- Sc<sub>5</sub>Pd<sub>2</sub>Ga<sub>5</sub> in Immm: r²SCAN states at the Fermi level 0.66 per eV per atom
- Hf<sub>6</sub>CoGe<sub>2</sub> in P-62m: r²SCAN states at the Fermi level 0.87 per eV per atom
- EuYPb6 in P4/mmm: r²SCAN states at the Fermi level 0.65 per eV per atom
- BaNi2Ga2 in Fddd: r²SCAN states at the Fermi level 0.61 per eV per atom
- Sb<sub>3</sub>O<sub>7</sub> in Imma: r²SCAN states at the Fermi level 0.055 per eV per atom
- YNiSn<sub>3</sub> in Pbcm: r²SCAN states at the Fermi level 0.46 per eV per atom
- FeRh<sub>3</sub>Ir<sub>12</sub> in P4/mmm: r²SCAN states at the Fermi level 0.90 per eV per atom
- La<sub>3</sub>RhSn<sub>3</sub>Ge<sub>2</sub> in P-62m: r²SCAN states at the Fermi level 0.74 per eV per atom
- ScZr2Rh in I4/mmm: r²SCAN states at the Fermi level 1.17 per eV per atom
- KCaMnBr6 in P-31c: r²SCAN+U+rVV10 states at the Fermi level 1.04 per eV per atom
- SrMg<sub>11</sub>Zn in C2/m: r²SCAN states at the Fermi level 0.36 per eV per atom
- Hf2Ni4GaAl in P-3m1: r²SCAN states at the Fermi level 0.58 per eV per atom
- Ca11Au4Sn9 in Cmmm: r²SCAN states at the Fermi level 0.37 per eV per atom
- Y<sub>3</sub>C<sub>2</sub>Bi in P6<sub>3</sub>/mmc: r²SCAN states at the Fermi level 0.61 per eV per atom
- CoPd<sub>4</sub>Au in Pmmm: r²SCAN states at the Fermi level 0.67 per eV per atom
- BaBi<sub>3</sub>Sb in P-1: r²SCAN+rVV10 states at the Fermi level 0.37 per eV per atom
- Tb3Zn11 in Immm: r²SCAN states at the Fermi level 0.41 per eV per atom
- Ba<sub>2</sub>LaPd in P4/nmm: r²SCAN states at the Fermi level 0.81 per eV per atom
- Ca<sub>7</sub>Sn<sub>3</sub>N<sub>2</sub> in Cmmm: r²SCAN states at the Fermi level 0.077 per eV per atom
- NbV<sub>2</sub>MoTe<sub>8</sub> in Pmm2: r²SCAN+rVV10 states at the Fermi level 0.29 per eV per atom
- LaAlSi in P-6m2: r²SCAN states at the Fermi level 0.23 per eV per atom
- rhodium vanadate (RhVO<sub>4</sub>) in Cmmm: r²SCAN states at the Fermi level 0.39 per eV per atom
- Zr<sub>5</sub>Co<sub>2</sub>Cu in I4/mcm: r²SCAN states at the Fermi level 0.69 per eV per atom
- Zr<sub>5</sub>In<sub>3</sub>S in P6<sub>3</sub>/mcm: r²SCAN states at the Fermi level 0.57 per eV per atom